DFT results

When Y3GaSi in Cmmm, No. 65 is calculated with DFT-r2SCAN (remark: metallic, and in good metals electrons carry most of the heat), the K/μ is 1.53, the longitudinal wave speed cL is 5.23 km/s, the transverse speed of sound is 3.09 km/s, the average speed of sound is 3.42 km/s, the Debye temperature θD is 350 K and the κL,min is 0.75 W/m-K. When La3Co2In4 in P-6 is calculated with DFT-r2SCAN (remark: With all its spins parallel, the crystal lies 83 meV per spin above this order in r2SCAN, which is far more than in the model. So its spins don't follow the model, and none of these values can be relied on), the ΘCW is 87 K. When filled skutterudite Co4SnSb12 is calculated with DFT-r2SCAN, the Co 3d partial density of states at the Fermi level per eV per Co atom is 0.41, the Sn 5s partial density of states at the Fermi level per eV per Sn atom is 0.024, the Sn 5p partial density of states at the Fermi level per eV per Sn atom is 1.31, the Sb 5s partial density of states at the Fermi level per eV per Sb atom is 0.047 and the Sb 5p partial density of states at the Fermi level per eV per Sb atom is 0.20. We ran DFT-r2SCAN on D019 Fe3Ga and found that its μ_0M_s is 1.76 T and its spin polarization at the Fermi level is -22 %. When PbV2O6 in C2/m is calculated with r2SCAN+rVV10, the per-atom electron population of the occupied Pb(6s) states is 1.8, the mean energy of the filled lead 6s states measured from the valence band edge is -4.94 eV, the per-atom electron population of the occupied Pb(6p) states is 0.8, the mean energy of the filled lead 6p states measured from the valence band edge is -3.58 eV, the per-atom electron population of the occupied V(3d) states is 2.9 and the mean energy of the filled vanadium 3d states measured from the valence band edge is -3.59 eV. We ran DFT-HSE06 on Mg3Hf2TiN6 in C2/m, No. 12 and found that its computed smallest direct band-gap energy Eg,dir is 1.97 eV, its computed band gap with SOC is 1.73 eV and its computed SOC-corrected minimum direct gap is 1.94 eV. When Li2TlBiBr6 in R-3 is calculated with r2SCAN shifted to the HSE06 gap + spin-orbit coupling, the refractive index for 589 nm light polarised normal to the c axis is 2.28 and the nc(589 nm) is 2.30. When Zn2AsI in I-42d, No. 122 is calculated with r2SCAN+rVV10, the CBM effective mass is 0.14 m₀. When Mn2Co in I4/mmm is calculated with DFT-r2SCAN, the normalized volume derivative of the magnetic moment, (V/M)(dM/dV) is 0.66 and the bulk modulus (K) is 121 GPa. We ran DFT-r2SCAN on Mg3InGa in P21/m, No. 11 and found that its Vzz(In) is -2.82 ×10²¹ V/m², its (Vxx − Vyy)/Vzz at the In site is 0.32, its In quadrupolar coupling constant CQ (absolute value) is 52.6 MHz, its highest ν_NQR(In) is 8.69 MHz, its Vzz(Ga) is -1.78 ×10²¹ V/m² and its (Vxx − Vyy)/Vzz at the Ga site is 0.36. We ran DFT-r2SCAN on CaIrAl5 in P4/mmm and found that its ρλ along the worst axis is 25.0 ×10⁻¹⁶ Ω m². When Zr4IrPt in P4/mcc, No. 124 is calculated with DFT-r2SCAN, the Vzz(Zr) is 9.32 ×10²¹ V/m², the (Vxx − Vyy)/Vzz at the Zr site is 0.69, the Zr quadrupolar coupling constant CQ (absolute value) is 39.6 MHz and the highest ν_NQR(Zr) is 11.0 MHz. When CsTaI6 in C2/c, No. 15 is calculated with r2SCAN+rVV10, the elastic tensor component C44 is 7.3 GPa, the elastic tensor component C55 is 7.2 GPa, the elastic tensor component C66 is 8.1 GPa, the elastic tensor component C15 is -0.8 GPa, the elastic tensor component C25 is -0.1 GPa and the elastic tensor component C35 is 1.1 GPa. When NbNi4B2 in Cmmm, No. 65 is calculated with DFT-r2SCAN, the bandwidth of hyperbolic dispersion is 0.00 eV and the interband ε2 averaged over 800–2500 nm is 49. When La3Rh7P2 in Cmmm, No. 65 is calculated with DFT-r2SCAN, the interband ε2 at 3 eV is 13 and the interband ε2 at 5 eV is 8.4. When Ba2MgCu3Sn4 in P-4m2, No. 115 is calculated with DFT-r2SCAN (remark: metallic, and in good metals electrons carry most of the heat), the K/μ is 1.81, the longitudinal wave speed cL is 3.87 km/s, the transverse speed of sound is 2.18 km/s, the average speed of sound is 2.43 km/s, the Debye temperature θD is 248 K and the κL,min is 0.54 W/m-K.